First-principles data

LiTaO3 [R3c, no. 161], LiNbO3-type structure, in uniaxial strain normal to (11-20), lateral lattice held by r²SCAN => relative change in volume ΔV/V_0 under 12% tensile strain 12.0 %, relative change in volume ΔV/V_0 under 15% tensile strain 15.0 %, relative change in volume ΔV/V_0 under 18% tensile strain 18.0 %